{"compound": "cubic barium tungsten aluminum oxide Ba2WAlO6", "space_group": "Fm-3m", "method": "LDA", "average DOS within approximately ±0.4 eV of the Fermi level [states/eV per atom]": 0.436}
{"compound": "tetragonal Ti2IrCo2PtAl2", "space_group": "P-4m2", "method": "PBEsol", "remark": "doubtful: the average over energy may be far from the value at the Fermi level itself, and can even change the other way", "average DOS within approximately ±0.4 eV of the Fermi level [states/eV per atom]": 0.624}
{"compound": "delta-Al3Ni2", "space_group": "P-3m1", "system": "Pt substituting for Ni, 1 in 12", "method": "rSCAN", "average DOS within approximately ±0.4 eV of the Fermi level [states/eV per atom]": 0.268}
{"compound": "L12 Fe3Ga", "space_group": "Pm-3m", "system": "substitutional Li on the Fe site, 1 in 24", "method": "HSE06", "average DOS within approximately ±0.4 eV of the Fermi level [states/eV per atom]": 0.353, "spin polarisation in the vicinity of the Fermi level [%]": -34.94, "M_tot per cell [Bohr magnetons]": 60.58, "maximum spin magnetic moment on a single atom [Bohr magnetons]": 2.893}